DFT results

| crystal | case | theory | remark | O-H distance at the transition state (a bond that the reaction forms) [Å] | scissile O–H bond length in the transition structure [angstrom] | transition-state O-Al bond length, shorter of the two bonds broken [angstrom] | O-Al bond length at the saddle point, longer of two broken bonds [angstrom] | TS imaginary frequency (lower bound) [cm^-1] |
|---|---|---|---|---|---|---|---|---|
| amorphous Al<sub>2</sub>O<sub>3</sub> (bare surface) | etch step *OH + *OH → *O + H2O(g) (H2O forming from OH and a neighbouring OH; once the site has reacted with 2 HF), at a site with one O that starts bonded to H at 0.97, Al at 1.86 and Al at 1.87 Å, whose 0.97 Å bond breaks, 1.11 nm² cell | r2SCAN+rVV10 | one patch of a glass that a learned potential made | 0.98 | 2.19 | 1.93 | 2.71 | 220 |